Formula & Symmetry & Case & Theory & Remark & Result \\
\hline
monoclinic HfO2 & P21/c, No. 14 & Ba-Nb pair (Ba_Hf–Nb_Hf), charge 0, spin 1/2, about C1 symmetry, nucleus: Hf with 7 O at 2.03 to 2.22 Å, 2.17 Å from the atom with the most spin & DFT-HSE06 & this charge is never the stable one & spin-up minus spin-down electron count in the atom's Voronoi cell -0.007 electrons; PAW-sphere p spin population of the atom -0.001 electrons; atomic d spin population ρ_d (PAW sphere) -0.006 electrons \\
3C-SiC & F-43m & Mn on Si's site, 3C polytype, charge -1, spin 2, about Cs symmetry, nucleus: Mn with 4 C at 2.01 to 2.02 Å, part of the defect and with the most spin & DD-PBE0 on HSE06 geometries & - & spin-up minus spin-down electron count in the atom's Voronoi cell 3.632 electrons \\
HfO4Zr & Pc, No. 7 & C-Sr pair (C_O–Sr_Hf), polar orthorhombic phase, Hf and Zr in alternate (001) planes, charge -1, spin 1/2, on the O site with 2 Hf and 1 Zr at a mean 2.11 Å, about C1 symmetry, nucleus: Hf with 7 O at 1.99 to 2.60 Å and 1 C at 2.17 Å, 2.17 Å from the atom with the most spin & DD-PBE0 on HSE06 geometries & - & spin-up minus spin-down electron count in the atom's Voronoi cell 0.018 electrons \\